DFT results

With HSE, we obtain for the Ag2InSbS4 (010) surface (Pmn2_1) (terminated by Ag2S2 over Sb, from the bulk band edges) an E_vac − E_VBM of 6.27 eV.

With r²SCAN+rVV10, we obtain for the La2OSe2 (100) surface (Pnma) (terminated by Se over La, from the bulk band edges) an E_vac − E_VBM of 4.75 eV.

With r²SCAN, we obtain for the Zn2SiO4 (001) surface (Pbca) (terminated by 2 O over Zn, from the bulk band edges) an E_vac − E_VBM of 7.60 eV.

Calculations on the La2ScAlS6 (001) surface (P2_1/c) (terminated by half a plane of La2S2 over 2 S, ScAl, 2 S and La2S2, from the bulk band edges) with r²SCAN yield an E_vac − E_VBM of 5.08 eV.

With HSE, we obtain for the Mg2Ge3O8 (111) surface (C2/m) (terminated by O over GeO, from the bulk band edges) an E_vac − E_VBM of 8.82 eV.

With HSE, we obtain for the La5Gd3O12 (001) surface (P1) (terminated by LaO2 over La2O, from the bulk band edges) an E_vac − E_VBM of 5.11 eV.

Calculations on the Cd3BeTe4 (110) surface (I-42m) (terminated by Te over 2 Cd, from the bulk band edges) with r²SCAN+rVV10 yield an E_vac − E_VBM of 5.46 eV.

With r²SCAN, we obtain for the NH4BePO4 (100) surface (Pna2_1) (terminated by half a plane of H over half a plane of N2H4O2, half a plane of H and Be, from the bulk band edges) an E_vac − E_VBM of 5.95 eV.

Calculations on the (001) surface of GaAl3N4 (Pm) (ending in AlN over AlN and AlN, from the bulk band edges) with r²SCAN yield an E_vac − E_VBM of 6.11 eV.

With HSE, we obtain for the MgRhF6 (01-12) surface (R-3) (terminated by half a plane of F over 2 F and MgRh, from the bulk band edges) an E_vac − E_VBM of 10.28 eV.

With HSE, we obtain for the MgBeSe2 (101) surface (I-42d) (terminated by half a plane of Se over Mg, from the bulk band edges) an E_vac − E_VBM of 6.54 eV.

With HSE, we obtain for the (H3O)CdCl3 (001) surface (Pnma) (terminated by Cl over Cl and Cd, from the bulk band edges) an E_vac − E_VBM of 8.45 eV.

With HSE, we obtain for the β-RbMnCl3·2H2O (011) surface (terminated by Rb over Cl, from the bulk band edges) an E_vac − E_VBM of 6.73 eV.

With HSE, we obtain for the Sr3GeN3 (10-11) surface (R-3) (terminated by Sr over N, from the bulk band edges) an E_vac − E_VBM of 2.27 eV.

With HSE, we obtain for the (101) surface of Cu2InGaS4 (I-4) (ending in Cu over S and Cu, from the bulk band edges) an E_vac − E_VBM of 5.94 eV.

Calculations on the Ag2BeSnS4 (103) surface (I-42m) (terminated by Ag over S, from the bulk band edges) with r²SCAN yield an E_vac − E_VBM of 5.59 eV.

With HSE, we obtain for the Ba2GdNbO6 double perovskite (001) surface (I4/m) (terminated by O over 2 Ba, from the bulk band edges) an E_vac − E_VBM of 4.82 eV.

With r²SCAN, we obtain for the (001) surface of MgZn3Se4 (I-42m) (ending in half a plane of Zn over 2 Se, from the bulk band edges) an E_vac − E_VBM of 5.88 eV.

With r²SCAN+rVV10, we obtain for the C30H28CuN8O6S2 (010) surface (P-1) (terminated by S over H, from the bulk band edges) an E_vac − E_VBM of 5.88 eV.

Calculations on the (011) surface of CuPO3F (P-1) (ending in F over O, from the bulk band edges) with HSE yield an E_vac − E_VBM of 8.78 eV.

With HSE, we obtain for the HgP2 (110) surface (Pna2_1) (terminated by Hg over HgP2, from the bulk band edges) an E_vac − E_VBM of 5.16 eV.

Calculations on the C6H16Ag2Cl4N2 (100) surface (P2_1/c) (terminated by Ag over Cl, from the bulk band edges) with r²SCAN+rVV10 yield an E_vac − E_VBM of 6.69 eV.

With HSE, we obtain for the ordered In1.5Ga0.5O3 (110) surface (Ia-3) (terminated by InO2 over O, from the bulk band edges) an E_vac − E_VBM of 7.41 eV.

With r²SCAN+rVV10, we obtain for the Zn2P2S6 (010) surface (C2/m) (terminated by ZnS2 over P2S2, from the bulk band edges) an E_vac − E_VBM of 6.04 eV.

With HSE, we obtain for the Li2O2 (20-1) surface (C2/m) (terminated by Li over O, from the bulk band edges) an E_vac − E_VBM of 5.06 eV.

With HSE, we obtain for the Ca4Nb2O9 (10-3) surface (P2_1/c) (terminated by O over CaNb2O4, from the bulk band edges) an E_vac − E_VBM of 6.85 eV.

Calculations on the ZnNiP4O12 (100) surface (C2/c) (terminated by O (out of PO) over half a plane of Ni, O, P (out of PO) and O, from the bulk band edges) with r²SCAN+U yield an E_vac − E_VBM of 9.03 eV.

Calculations on the CaSiO3-walstromite (011) surface (terminated by O over CaO2, from the bulk band edges) with r²SCAN yield an E_vac − E_VBM of 7.17 eV.

With r²SCAN, we obtain for the (100) surface of Sr2PtIrO6 (C2/m) (ending in Sr over O, from the bulk band edges) an E_vac − E_VBM of 1.89 eV.

With r²SCAN, we obtain for the Sr2Cu(PO4)2 (20-1) surface (C2/m) (terminated by Sr over O, from the bulk band edges) an E_vac − E_VBM of 4.92 eV.

With r²SCAN, we obtain for the (10-10) surface of BaZn3(BO3)2F2 (P-3) (ending in half a plane of BaZn over O, from the bulk band edges) an E_vac − E_VBM of 6.44 eV.

With r²SCAN+rVV10, we obtain for the Sr3As4 (100) surface (Fdd2) (terminated by 2 As over 3 Sr, from the bulk band edges) an E_vac − E_VBM of 4.00 eV.